First-principles data

Compound  Case  Functional  Shortest adsorbate–surface F–Ru distance [Å]
XeF$_2$/Ru(0001), clean surface  coverage 0.99 per nm², reacted: split into Xe (on Ru) and 2 × F (on Ru), 2 Xe-F bonds opened  vdW-DF2  2.29